Computed values

formula & symmetry & functional & calculated minimum direct band gap [eV] \\
\hline
CS₂ & P4₂/nmc, No. 137 & HSE06 hybrid DFT & 0.98 \\